Relaxed structures from a DFT study of Y on Al's site at the threading edge (a-type) dislocation in AlN (P63mc)

They can include metastable forms and reference structures, such as a clean host or a free molecule. Learned potentials proposed many of the starting structures, and made any amorphous part.

The defect in the dipole's cell (Al339N340Y), relaxed in r2SCAN:
680
Lattice="26.4386 0 -0.0002 1.6211 26.9622 -0.0001 0 0 9.9566" pbc="T T T"
Al 18.047 19.352 0.01
Al 16.902 22.131 0
Al 20.969 18.787 0.095
N 8.991 9.065 1.821
N 22.222 16.193 1.842
N 23.566 19.002 1.837
N 18.898 0.21 1.899
N 22.175 0.168 1.902
N 25.469 0.252 1.898
N 2.355 0.419 1.896
N 15.57 0.388 1.902
N 5.676 0.593 1.898
N 12.255 0.577 1.901
N 8.966 0.669 1.901
N 20.556 2.83 1.895
N 23.795 2.836 1.896
N 0.625 2.93 1.896
N 17.304 2.916 1.899
N 3.94 3.098 1.898
N 13.999 3.094 1.9
N 7.299 3.306 1.901
N 10.648 3.308 1.902
N 18.998 5.526 1.894
N 22.18 5.482 1.891
N 25.369 5.519 1.893
N 2.154 5.64 1.897
N 15.789 5.652 1.9
N 5.447 5.856 1.905
N 12.504 5.874 1.908
N 8.981 6.253 1.933
N 20.658 8.189 1.884
N 23.725 8.178 1.883
N 17.616 8.296 1.886
N 26.781 8.266 1.883
N 3.342 8.454 1.88
N 14.632 8.485 1.883
N 6.219 8.743 1.857
N 11.764 8.766 1.857
N 22.199 10.874 1.875
N 25.188 10.923 1.874
N 19.219 10.962 1.879
N 1.696 11.11 1.876
N 16.285 11.163 1.882
N 4.599 11.364 1.871
N 13.382 11.395 1.874
N 7.492 11.62 1.858
N 10.486 11.63 1.858
N 20.731 13.607 1.869
N 23.687 13.568 1.864
N 17.829 13.845 1.882
N 26.604 13.764 1.871
N 3.07 14.017 1.875
N 14.913 14.06 1.88
N 5.995 14.234 1.87
N 8.989 14.314 1.869
N 11.984 14.252 1.873
N 25.094 16.391 1.858
N 19.366 16.516 1.883
N 1.54 16.674 1.874
N 16.447 16.733 1.885
N 4.481 16.876 1.875
N 13.498 16.905 1.88
N 7.477 16.983 1.876
N 10.497 16.993 1.877
N 20.992 19.136 1.873
N 26.361 19.319 1.866
N 18.082 19.391 1.897
N 2.876 19.509 1.876
N 5.909 19.63 1.88
N 15.091 19.552 1.884
N 8.978 19.68 1.882
N 12.049 19.654 1.884
N 24.033 21.792 1.902
N 27.373 22.042 1.892
N 16.919 22.129 1.907
N 4.173 22.21 1.889
N 7.37 22.311 1.889
N 10.546 22.333 1.891
N 13.719 22.273 1.895
N 22.145 24.446 1.914
N 25.495 24.522 1.901
N 18.765 24.648 1.912
N 2.401 24.715 1.895
N 15.451 24.835 1.898
N 5.697 24.878 1.894
N 8.954 24.97 1.895
N 12.192 24.956 1.897
N 20.186 21.923 1.984
Al 18.917 2.019 2.475
Al 22.174 1.976 2.476
Al 25.445 2.052 2.475
Al 2.314 2.211 2.476
Al 15.618 2.186 2.477
Al 5.649 2.395 2.477
Al 12.292 2.383 2.477
Al 8.973 2.483 2.477
Al 20.579 4.628 2.477
Al 23.781 4.632 2.478
Al 0.567 4.723 2.478
Al 17.367 4.714 2.479
Al 3.839 4.885 2.481
Al 14.106 4.885 2.482
Al 7.195 5.095 2.501
Al 10.752 5.101 2.5
Al 19.103 7.321 2.482
Al 22.188 7.275 2.48
Al 25.281 7.312 2.481
Al 1.912 7.429 2.483
Al 16.05 7.445 2.485
Al 4.911 7.621 2.485
Al 13.066 7.639 2.486
Al 7.741 7.927 2.49
Al 10.251 7.943 2.493
Al 20.685 9.977 2.481
Al 23.708 9.964 2.479
Al 17.692 10.09 2.482
Al 26.716 10.057 2.479
Al 3.232 10.25 2.478
Al 14.752 10.286 2.48
Al 6.131 10.518 2.474
Al 11.855 10.54 2.475
Al 8.992 10.763 2.473
Al 22.201 12.648 2.477
Al 19.219 12.745 2.482
Al 25.195 12.7 2.476
Al 1.691 12.903 2.475
Al 16.303 12.963 2.481
Al 4.598 13.152 2.475
Al 13.39 13.183 2.478
Al 7.511 13.37 2.478
Al 10.473 13.38 2.478
Al 23.709 15.323 2.473
Al 20.716 15.369 2.481
Al 26.615 15.548 2.471
Al 17.835 15.644 2.486
Al 3.071 15.809 2.475
Al 14.92 15.854 2.48
Al 6.007 16.008 2.477
Al 11.976 16.027 2.479
Al 8.99 16.083 2.478
Al 22.243 17.906 2.478
Al 25.052 18.164 2.454
Al 19.453 18.324 2.505
Al 1.46 18.469 2.473
Al 16.533 18.534 2.483
Al 4.426 18.661 2.475
Al 13.543 18.693 2.479
Al 7.456 18.764 2.476
Al 10.507 18.774 2.477
Al 22.582 20.536 2.452
Al 25.825 21.053 2.457
Al 18.514 21.18 2.459
Al 2.613 21.28 2.466
Al 15.277 21.338 2.468
Al 5.801 21.412 2.471
Al 12.116 21.44 2.475
Al 8.964 21.465 2.474
Al 23.844 23.607 2.465
Al 20.391 23.673 2.485
Al 27.221 23.824 2.468
Al 17.06 23.921 2.465
Al 4.088 23.994 2.471
Al 7.345 24.1 2.473
Al 10.568 24.124 2.474
Al 13.793 24.064 2.474
Al 22.147 26.28 2.475
Al 25.457 26.333 2.472
Al 18.819 26.447 2.467
Al 2.349 26.505 2.473
Al 15.498 26.633 2.474
Al 5.669 26.671 2.473
Al 8.955 26.769 2.474
Al 12.214 26.757 2.475
N 7.709 7.84 4.343
N 10.282 7.849 4.345
N 8.994 10.733 4.33
N 23.716 15.3 4.346
N 22.22 17.857 4.328
N 25.061 18.127 4.326
N 18.916 2.043 4.388
N 22.174 1.995 4.386
N 25.446 2.076 4.385
N 2.315 2.24 4.386
N 15.614 2.219 4.388
N 5.653 2.423 4.391
N 12.287 2.411 4.392
N 8.973 2.507 4.392
N 20.58 4.642 4.382
N 23.78 4.646 4.381
N 0.563 4.74 4.382
N 17.371 4.73 4.384
N 3.835 4.907 4.386
N 14.11 4.907 4.389
N 7.213 5.129 4.394
N 10.737 5.132 4.396
N 19.108 7.32 4.374
N 22.188 7.277 4.373
N 25.277 7.313 4.372
N 1.899 7.422 4.37
N 16.066 7.435 4.372
N 4.881 7.597 4.363
N 13.099 7.613 4.365
N 20.683 9.969 4.368
N 23.709 9.958 4.367
N 26.722 10.044 4.366
N 17.686 10.075 4.37
N 3.239 10.23 4.365
N 14.749 10.266 4.369
N 6.137 10.49 4.355
N 11.853 10.511 4.356
N 22.198 12.637 4.361
N 19.205 12.726 4.366
N 25.207 12.683 4.359
N 1.708 12.881 4.363
N 16.293 12.944 4.371
N 4.614 13.13 4.362
N 13.379 13.161 4.365
N 7.521 13.35 4.353
N 10.467 13.359 4.354
N 20.7 15.344 4.355
N 26.631 15.524 4.356
N 17.835 15.632 4.374
N 3.085 15.788 4.364
N 14.914 15.836 4.371
N 6.016 15.993 4.362
N 11.97 16.012 4.365
N 8.991 16.071 4.362
N 19.48 18.318 4.385
N 1.458 18.449 4.363
N 16.54 18.517 4.376
N 4.425 18.652 4.369
N 13.543 18.682 4.374
N 7.456 18.76 4.37
N 10.506 18.769 4.372
N 22.597 20.551 4.393
N 25.805 21.057 4.388
N 18.446 21.172 4.411
N 2.602 21.287 4.382
N 15.265 21.339 4.38
N 5.796 21.42 4.379
N 12.114 21.444 4.38
N 8.962 21.472 4.379
N 23.84 23.62 4.394
N 20.379 23.761 4.43
N 27.217 23.847 4.385
N 4.087 24.017 4.383
N 17.048 23.951 4.387
N 7.345 24.118 4.383
N 10.568 24.14 4.384
N 13.79 24.082 4.386
N 22.146 26.3 4.393
N 25.458 26.356 4.388
N 2.351 26.535 4.385
N 18.81 26.497 4.382
N 5.672 26.699 4.386
N 15.492 26.664 4.389
N 8.957 26.792 4.387
N 12.212 26.78 4.388
Al 5.436 5.865 4.941
Al 12.518 5.881 4.941
Al 8.986 6.308 4.862
Al 8.992 9.005 4.943
Al 23.554 18.942 4.94
Al 24.024 21.794 4.949
Al 18.891 0.239 4.965
Al 22.173 0.19 4.96
Al 25.471 0.28 4.962
Al 2.357 0.449 4.963
Al 15.563 0.425 4.964
Al 5.679 0.618 4.962
Al 12.252 0.602 4.963
Al 8.967 0.689 4.962
Al 20.556 2.849 4.963
Al 17.303 2.939 4.962
Al 23.795 2.855 4.962
Al 0.625 2.955 4.962
Al 3.939 3.124 4.96
Al 13.999 3.12 4.961
Al 7.3 3.333 4.955
Al 10.647 3.332 4.955
Al 19.002 5.535 4.962
Al 22.18 5.492 4.963
Al 25.366 5.531 4.961
Al 2.145 5.651 4.957
Al 15.799 5.661 4.958
Al 20.659 8.186 4.967
Al 23.724 8.176 4.966
Al 17.619 8.287 4.967
Al 26.779 8.261 4.965
Al 3.337 8.44 4.965
Al 14.639 8.469 4.967
Al 6.224 8.708 4.956
Al 11.76 8.729 4.957
Al 19.211 10.947 4.97
Al 22.199 10.864 4.969
Al 25.196 10.91 4.967
Al 1.708 11.092 4.965
Al 16.276 11.144 4.968
Al 4.613 11.341 4.963
Al 13.371 11.371 4.966
Al 7.506 11.59 4.962
Al 10.476 11.6 4.963
Al 23.695 13.55 4.967
Al 20.721 13.588 4.971
Al 26.621 13.742 4.963
Al 17.817 13.827 4.968
Al 3.088 13.993 4.963
Al 14.899 14.039 4.969
Al 6.011 14.213 4.965
Al 11.972 14.232 4.967
Al 8.991 14.298 4.964
Al 22.221 16.163 4.966
Al 25.105 16.366 4.96
Al 19.37 16.5 4.973
Al 1.551 16.651 4.963
Al 16.44 16.718 4.972
Al 4.49 16.86 4.966
Al 13.491 16.89 4.971
Al 7.481 16.973 4.967
Al 10.495 16.982 4.968
Al 21.057 19.11 5.002
Al 26.336 19.29 4.965
Al 18.092 19.38 4.983
Al 2.865 19.498 4.968
Al 15.096 19.545 4.976
Al 5.905 19.627 4.968
Al 12.05 19.65 4.97
Al 8.978 19.679 4.968
Al 27.364 22.055 4.961
Al 4.168 22.224 4.965
Al 16.877 22.157 4.969
Al 7.369 22.322 4.966
Al 10.547 22.343 4.967
Al 13.716 22.282 4.968
Al 22.141 24.473 4.967
Al 25.494 24.547 4.962
Al 2.4 24.742 4.964
Al 18.725 24.719 4.969
Al 5.698 24.901 4.964
Al 15.443 24.863 4.968
Al 8.955 24.988 4.965
Al 12.191 24.974 4.966
Al 19.923 22.097 5.127
N 6.219 8.742 6.835
N 11.764 8.767 6.835
N 8.991 9.065 6.799
N 4.599 11.364 6.85
N 7.493 11.62 6.836
N 10.486 11.63 6.837
N 20.731 13.607 6.848
N 23.688 13.566 6.841
N 26.606 13.76 6.849
N 5.996 14.234 6.849
N 8.989 14.314 6.847
N 22.223 16.186 6.821
N 25.102 16.382 6.838
N 23.6 18.957 6.802
N 26.368 19.315 6.848
N 18.894 0.21 6.883
N 22.177 0.169 6.874
N 25.469 0.252 6.875
N 2.355 0.419 6.874
N 15.563 0.401 6.877
N 5.676 0.593 6.876
N 12.252 0.581 6.879
N 8.965 0.67 6.879
N 20.556 2.83 6.874
N 23.795 2.836 6.872
N 0.625 2.93 6.874
N 17.304 2.917 6.877
N 3.94 3.098 6.876
N 13.997 3.098 6.878
N 7.298 3.306 6.879
N 10.646 3.309 6.881
N 18.998 5.527 6.872
N 22.18 5.482 6.87
N 25.37 5.519 6.87
N 2.155 5.639 6.875
N 15.788 5.652 6.878
N 5.447 5.856 6.883
N 12.503 5.875 6.886
N 8.981 6.253 6.911
N 20.658 8.189 6.863
N 23.725 8.178 6.861
N 17.616 8.296 6.864
N 26.781 8.266 6.861
N 3.342 8.454 6.858
N 14.632 8.486 6.86
N 22.199 10.874 6.854
N 25.189 10.921 6.852
N 19.219 10.962 6.857
N 1.697 11.109 6.854
N 16.286 11.164 6.859
N 13.382 11.395 6.852
N 17.831 13.848 6.859
N 3.071 14.016 6.853
N 14.913 14.059 6.857
N 11.984 14.252 6.851
N 19.374 16.529 6.861
N 1.543 16.673 6.852
N 16.445 16.732 6.86
N 4.482 16.876 6.853
N 13.497 16.905 6.858
N 7.478 16.983 6.854
N 10.497 16.992 6.855
N 21.026 19.207 6.872
N 18.069 19.385 6.854
N 2.88 19.509 6.854
N 5.91 19.63 6.858
N 15.088 19.554 6.866
N 8.978 19.68 6.86
N 12.047 19.654 6.862
N 24.048 21.786 6.868
N 27.379 22.043 6.867
N 16.862 22.149 6.863
N 4.174 22.21 6.867
N 7.369 22.311 6.867
N 10.543 22.334 6.868
N 13.706 22.276 6.869
N 22.149 24.451 6.877
N 25.494 24.52 6.879
N 2.401 24.715 6.873
N 18.723 24.692 6.871
N 15.441 24.844 6.878
N 5.697 24.879 6.872
N 8.953 24.971 6.873
N 12.188 24.958 6.875
N 20.024 22.011 6.952
Al 23.711 15.32 7.448
Al 22.232 17.906 7.418
Al 25.073 18.146 7.449
Al 19.476 18.349 7.438
Al 22.691 20.483 7.397
Al 25.841 21.054 7.429
Al 2.617 21.281 7.443
Al 5.801 21.412 7.449
Al 23.846 23.605 7.439
Al 20.366 23.789 7.43
Al 27.223 23.824 7.446
Al 4.089 23.995 7.449
Al 22.156 26.287 7.449
Al 25.458 26.334 7.448
Al 18.917 2.022 7.455
Al 22.176 1.977 7.453
Al 25.445 2.052 7.453
Al 2.314 2.212 7.454
Al 15.614 2.193 7.457
Al 5.648 2.395 7.455
Al 12.291 2.385 7.456
Al 8.972 2.484 7.455
Al 20.579 4.629 7.456
Al 23.782 4.633 7.455
Al 0.567 4.723 7.456
Al 17.367 4.715 7.457
Al 3.839 4.885 7.459
Al 14.105 4.887 7.46
Al 7.195 5.095 7.48
Al 10.751 5.102 7.479
Al 19.103 7.322 7.46
Al 22.188 7.275 7.458
Al 25.281 7.312 7.459
Al 1.912 7.429 7.461
Al 16.05 7.445 7.463
Al 4.912 7.621 7.463
Al 13.066 7.64 7.464
Al 7.741 7.927 7.468
Al 10.251 7.943 7.471
Al 20.685 9.977 7.459
Al 23.708 9.964 7.457
Al 17.692 10.091 7.46
Al 26.717 10.056 7.457
Al 3.233 10.25 7.456
Al 14.752 10.286 7.458
Al 6.132 10.518 7.452
Al 11.855 10.54 7.454
Al 8.992 10.763 7.451
Al 22.201 12.648 7.454
Al 19.219 12.745 7.458
Al 25.196 12.698 7.454
Al 1.693 12.901 7.454
Al 16.304 12.964 7.456
Al 4.599 13.151 7.453
Al 13.39 13.183 7.456
Al 7.511 13.37 7.456
Al 10.473 13.38 7.457
Al 20.715 15.37 7.455
Al 26.621 15.542 7.451
Al 17.839 15.649 7.452
Al 3.074 15.808 7.453
Al 14.919 15.853 7.458
Al 6.007 16.008 7.456
Al 11.975 16.027 7.458
Al 8.99 16.083 7.457
Al 1.468 18.467 7.451
Al 16.529 18.526 7.461
Al 4.429 18.66 7.453
Al 13.539 18.691 7.458
Al 7.457 18.764 7.454
Al 10.506 18.774 7.456
Al 18.379 21.16 7.452
Al 15.248 21.341 7.46
Al 12.109 21.44 7.454
Al 8.962 21.465 7.452
Al 17.043 23.931 7.456
Al 7.344 24.1 7.451
Al 10.566 24.125 7.453
Al 13.787 24.066 7.454
Al 2.349 26.506 7.451
Al 18.802 26.469 7.463
Al 15.493 26.639 7.455
Al 5.669 26.672 7.451
Al 8.954 26.77 7.452
Al 12.212 26.758 7.453
N 25.278 7.314 9.35
N 1.899 7.423 9.348
N 4.881 7.597 9.342
N 13.098 7.612 9.344
N 7.708 7.84 9.321
N 10.281 7.848 9.323
N 20.682 9.968 9.346
N 23.71 9.957 9.345
N 26.723 10.043 9.344
N 17.685 10.072 9.348
N 3.238 10.231 9.344
N 14.746 10.262 9.347
N 6.136 10.49 9.333
N 11.851 10.509 9.334
N 8.993 10.732 9.308
N 22.199 12.634 9.339
N 19.202 12.721 9.343
N 25.21 12.68 9.337
N 1.707 12.883 9.342
N 16.284 12.934 9.347
N 4.613 13.13 9.34
N 13.374 13.158 9.344
N 7.52 13.35 9.331
N 10.465 13.359 9.332
N 20.698 15.336 9.335
N 23.725 15.289 9.322
N 26.628 15.529 9.336
N 17.807 15.601 9.343
N 3.084 15.789 9.342
N 14.9 15.825 9.349
N 6.015 15.993 9.341
N 11.965 16.011 9.344
N 8.989 16.071 9.341
N 22.252 17.829 9.28
N 25.043 18.144 9.32
N 19.411 18.247 9.334
N 1.455 18.45 9.341
N 4.424 18.652 9.347
N 7.454 18.76 9.348
N 10.502 18.769 9.35
N 22.66 20.617 9.329
N 18.324 21.08 9.335
N 20.44 23.917 9.329
N 18.914 2.048 9.365
N 22.183 2.009 9.363
N 25.449 2.08 9.363
N 2.316 2.241 9.364
N 15.613 2.217 9.368
N 5.653 2.423 9.369
N 12.287 2.409 9.371
N 8.973 2.507 9.37
N 20.58 4.644 9.36
N 0.565 4.742 9.36
N 17.37 4.73 9.362
N 23.783 4.651 9.358
N 3.835 4.907 9.365
N 14.11 4.906 9.367
N 7.213 5.129 9.373
N 10.737 5.132 9.374
N 19.108 7.32 9.352
N 22.189 7.278 9.351
N 16.065 7.434 9.35
N 16.508 18.488 9.356
N 13.532 18.68 9.352
N 25.826 21.068 9.364
N 2.606 21.289 9.36
N 15.248 21.342 9.369
N 5.797 21.42 9.357
N 12.109 21.445 9.36
N 8.961 21.472 9.357
N 23.849 23.638 9.372
N 17.062 23.939 9.373
N 27.221 23.851 9.363
N 4.088 24.017 9.362
N 7.345 24.119 9.361
N 10.568 24.141 9.362
N 13.79 24.082 9.365
N 22.175 26.349 9.369
N 25.464 26.366 9.366
N 2.353 26.538 9.363
N 18.803 26.495 9.376
N 5.673 26.7 9.365
N 15.493 26.66 9.369
N 8.957 26.793 9.365
N 12.212 26.78 9.367
Al 8.985 6.308 9.84
Y 20.467 21.749 9.766
Al 18.891 0.241 9.938
Al 22.187 0.211 9.943
Al 25.475 0.285 9.94
Al 15.565 0.419 9.946
Al 2.359 0.451 9.941
Al 5.679 0.618 9.94
Al 12.253 0.599 9.942
Al 8.967 0.689 9.94
Al 17.302 2.939 9.941
Al 20.557 2.851 9.941
Al 23.8 2.862 9.941
Al 0.627 2.957 9.94
Al 3.94 3.125 9.938
Al 13.999 3.119 9.94
Al 7.3 3.333 9.933
Al 10.647 3.331 9.933
Al 19.002 5.535 9.941
Al 22.181 5.492 9.941
Al 25.368 5.533 9.94
Al 2.146 5.652 9.936
Al 15.799 5.66 9.937
Al 5.436 5.865 9.919
Al 12.518 5.88 9.919
Al 20.659 8.185 9.945
Al 23.725 8.176 9.944
Al 17.618 8.285 9.946
Al 26.78 8.261 9.944
Al 3.337 8.44 9.943
Al 14.638 8.467 9.945
Al 6.224 8.708 9.935
Al 11.759 8.728 9.936
Al 8.991 9.005 9.921
Al 19.21 10.943 9.948
Al 22.199 10.861 9.947
Al 25.197 10.908 9.946
Al 1.708 11.093 9.943
Al 16.272 11.137 9.946
Al 4.613 11.341 9.941
Al 13.369 11.369 9.944
Al 7.505 11.59 9.94
Al 10.475 11.6 9.941
Al 23.699 13.543 9.946
Al 20.72 13.577 9.95
Al 26.62 13.745 9.942
Al 17.806 13.807 9.947
Al 3.088 13.994 9.942
Al 14.893 14.032 9.947
Al 6.011 14.213 9.943
Al 11.97 14.231 9.945
Al 8.99 14.297 9.943
Al 22.232 16.135 9.943
Al 25.101 16.375 9.938
Al 1.551 16.653 9.942
Al 4.49 16.86 9.945
Al 13.485 16.888 9.949
Al 7.48 16.973 9.945
Al 10.493 16.982 9.946
Al 23.528 18.986 9.926
Al 26.335 19.296 9.943
Al 2.864 19.498 9.947
Al 5.904 19.627 9.947
Al 8.976 19.679 9.947
Al 12.045 19.651 9.949
Al 24.078 21.818 9.938
Al 27.375 22.06 9.943
Al 4.17 22.224 9.944
Al 7.369 22.323 9.945
Al 10.545 22.343 9.946
Al 22.157 24.544 9.946
Al 25.502 24.56 9.94
Al 2.403 24.745 9.942
Al 5.699 24.902 9.943
Al 15.455 24.854 9.945
Al 8.955 24.989 9.943
Al 12.192 24.974 9.944
Al 19.329 16.438 9.95
Al 16.423 16.701 9.952
Al 15.085 19.543 9.95
Al 13.712 22.284 9.95
Al 18.773 24.683 9.954
